Calculated properties

formula & symmetry & functional & result \\
\hline
RhFeMn$_2$ & I-4m2 & r²SCAN & formation energy -0.19 eV atom⁻¹ \\
Ga$_2$FeZr$_8$ & C2/m & r²SCAN & net magnetization 0.01 μB/atom \\
Al$_4$Au$_2$La & Pnma & r²SCAN & La-site V$_{zz}$ 7.55 ×10²¹ V/m²; electric field gradient asymmetry η at the lanthanum nucleus 0.71; La quadrupolar coupling constant C$_Q$ (absolute value) 37.6 MHz; highest NQR transition frequency for La 7.62 MHz \\
Cs2HfMo3O12 & C2/c & r²SCAN & Hf quadrupolar coupling constant C$_Q$ (absolute value) 649 MHz; highest NQR transition frequency for Hf 126 MHz \\
C$_{20}$H$_{20}$S$_2$ & P-1 & r2SCAN+rVV10 & density of states effective mass for electrons 5.1 m0; effective DOS N$_c$ (T = 300 K) 2.9e+20 cm⁻³; energy of the next conduction band above the lowest one 0.63 eV; effective mass (holes) 4.5 m0; hole DOS mass m$_{dh}$ 6.9 m0; effective density of states at the valence band edge at 300 K 4.6e+20 cm⁻³ \\
ZnFeMn & I4mm & r²SCAN & mean Bader atomic volume of manganese 12.8 Å^3; mean Bader atomic volume of iron 13.2 Å^3; mean Bader atomic volume of zinc 13.9 Å^3 \\
Sb$_4$SiTe$_7$ & P-3m1 & r2SCAN+rVV10 & per-atom electron population of the occupied Sb(5s) states 1.9; barycentre of the filled part of the Sb 5s band referenced to the valence band edge E$_v$ -9.32 eV; per-atom electron population of the occupied Sb(5p) states 2.8; per-atom electron population of the occupied Si(3p) states 2.2; per-atom electron population of the occupied Te(5s) states 1.9; barycentre of the filled part of the Te 5s band referenced to the valence band edge E$_v$ -11.58 eV \\
SnZnCaAs$_2$ & Cmc2$_1$ & r2SCAN with spin–orbit coupling & spin splitting ΔE$_{VB}$ 2 meV; energy separation of the spin-split conduction bands 11 meV; CB spin-splitting coefficient α 0.31 eV Å \\
TmTiO3Cl & C2/m & r²SCAN & d$_{NN}$(Ti–O) 1.84 Å; d$_{NN}$(Tm–O) 2.13 Å; d$_{NN}$(Tm–Cl) 2.77 Å \\
Cr$_2$SmLaO$_8$ & I-4m2 & r2SCAN+U & average volume per atom 14.4 Å³/atom \\
Li3TlTh2Te6 & C2/m & r2SCAN+rVV10 & per-atom electron population of the occupied Te(5s) states 1.7; barycentre of the filled part of the Te 5s band referenced to the valence band edge E$_v$ -10.95 eV; per-atom electron population of the occupied Te(5p) states 4.6; barycentre of the filled part of the Te 5p band referenced to the valence band edge E$_v$ -2.52 eV \\
RhZnLa$_2$O$_6$ & P2$_1$/c & r²SCAN & La-site V$_{zz}$ -10.0 ×10²¹ V/m²; electric field gradient asymmetry η at the lanthanum nucleus 0.61; La quadrupolar coupling constant C$_Q$ (absolute value) 49.8 MHz; highest NQR transition frequency for La 10.3 MHz; Zn-site V$_{zz}$ 1.43 ×10²¹ V/m²; electric field gradient asymmetry η at the zinc nucleus 0.74 \\